Simulation summary

formula & symmetry & case & method & remark & result \\
\hline
H interstitial in amorphous In₂O₃ & - & 180-atom supercell, sample 5 & HISS & a learned potential made the glass; the activation energy is too high, to judge by measurements & long-range Em from the lowest-energy site in the +1 charge state 1.57 eV \\
pre-reaction complex for the gas-phase abstraction reaction RhCl₃ + CH₃ → RhCl₂ + CH₃Cl & - & S = 1/2 & r²SCAN-D4//ωB97X-D3(BJ) & not checked against measurements; a ground state's spin is unsure & ΔH_298 with respect to the isolated reactants -230.1 kJ/mol \\
methylated amorphous SiO2 (a model of SiOCH), with 2.8 Si-CH3 and 1.4 OH per nm² & - & phenol adsorbed, 1.45 nm² cell & r²SCAN+rVV10 & one patch of a glass that a learned potential made; the slab may have a lower form & shortest adsorbate–surface O–H distance (O of the adsorbate, H of the surface) 1.91 Å; shortest adsorbate–surface H–O distance (H of the adsorbate, O of the surface) 2.01 Å; sum of the Bader net atomic charges over the adsorbed molecule 0.02 e \\
amorphous mixed oxide of indium, gallium and zinc in the atomic proportions 2:1:2 & - & O atom (bonded to 2 In, 1 Ga and 1 Zn; 2.75 Å from the defect) at an O vacancy (charge 0; the missing O was bonded to 1 In and 2 Ga; nearest metals Ga at 1.6 Å, Ga at 1.6 Å, In at 2.7 Å, Ga at 3.2 Å and Zn at 3.3 Å) & DFT-r2SCAN & such values missed their lab check; a learned potential made the glass & ¹⁷O QCC (C_Q) -1.93 MHz; asymmetry parameter η of the electric field gradient tensor 0.84 \\
zinc-blende indium phosphide & F4̄3m, No. 216 & substitutional Zr on the In site (Zr_In), +1 charge state, 1 × 10²⁰ defects per cm³, excluding phonon scattering by free carriers & r²SCAN + T-matrix and Boltzmann transport & this method missed its lab check on dopants that give free carriers; the defect's scattering is probably a little low & phonon thermal conductivity at 300 K with defect-induced force-constant changes but no mass difference 32.2 W m-1 K-1 \\
intermetallic Pd₂Tl & Pnma, No. 62 & crystal structure from r2SCAN, cell edges b, a, c in order of increasing length & DFT-PBEsol & - & specific Sharvin conductance, (111) plane 0.528 ×10¹⁵ S/m² \\
reaction 3 Rh(Me-amd)(CO)2(g) + 8 SiH3Cl(g) → Rh3Si4(s) + 3 CH3NCCH2(g) + 4 SiCl2(g) + 3 HCN(g) + 6 CO(g) + 33/2 H2(g) & - & Me-amd: N,N'-dimethylacetamidinate & RPBE//rev-vdW-DF2 & this method missed its lab check, putting depositions too far uphill & ΔE_elec of reaction 12.88 eV; reaction free energy ΔG(T = 200 °C, pi = 1 bar for each gas) -2.84 eV; reaction free energy ΔG(T = 300 °C, pi = 1 bar for each gas) -5.63 eV; reaction free energy ΔG(T = 400 °C, pi = 1 bar for each gas) -8.44 eV \\
surface reaction CHCCH_ads → CHC_ads + CH_ads over Mo(110) & - & - & harmonic transition-state theory on RPBE//rev-vdW-DF2 & - & log10 of the forward rate constant in s⁻¹ at 200 °C 8.1; log10 of the forward rate constant in s⁻¹ at 300 °C 9.0; log10 of the forward rate constant in s⁻¹ at 400 °C 9.6; lg(k_rev/s⁻¹) at 300 °C, site-normalised, unit coverages 1.2 \\